We ran HSE06 on Fe6Co2N(101) [No. 139] (16.5-Å-thick slab) and found that its work function is 4.59 eV.
We ran HSE06 on V3Au2(110) [No. 139] (6.5-Å-thick slab) and found that its work function is 4.63 eV.
We ran TM on Ca3Mg4(10-10) [No. 176] (8.1-Å-thick slab) and found that its work function is 2.87 eV.
When Zr5Ti4Ir4(101) [No. 87] (4.0-Å-thick slab) is calculated with MS1, the work function is 3.09 eV.